Simulation summary

formula; symmetry; method; result
PbP2O7; P2_1; DFT (r2SCAN); "average Bader charge of Pb 2.40 e; average Bader charge of P 3.89 e; average Bader charge of O -1.45 e"
Pd2Pt5Ga; Pbam; DFT (r2SCAN); "average Bader charge of Pd 0.03 e; average Bader charge of Pt -0.20 e; average Bader charge of Ga 0.91 e"
akatoreite (Mn9Al2Si8O24(OH)8); -; r²SCAN+U; "average Bader charge of Mn 1.56 e; average Bader charge of Al 2.60 e; average Bader charge of H 0.61 e; average Bader charge of Si 3.33 e; average Bader charge of O -1.59 e"
Co2NbSe3; P21/m; r²SCAN+rVV10; "average Bader charge of Co 0.29 e; average Bader charge of Nb 1.47 e; average Bader charge of Se -0.68 e"
CrO(PO4); Cc; r²SCAN+U; "average Bader charge of Cr 2.21 e; average Bader charge of P 3.90 e; average Bader charge of O -1.22 e"
Sr2MnNpSe5; Cmc21; r²SCAN+rVV10; "average Bader charge of Sr 1.53 e; average Bader charge of Mn 1.08 e; average Bader charge of Np 1.86 e; average Bader charge of Se -1.20 e"
SrAu6Al; R-3m; DFT (r2SCAN); "average Bader charge of Sr 1.54 e; average Bader charge of Au -0.60 e; average Bader charge of Al 2.06 e"
MnP4O12; C2/c; r²SCAN+U; "average Bader charge of Mn 2.15 e; average Bader charge of P 3.87 e; average Bader charge of O -1.47 e"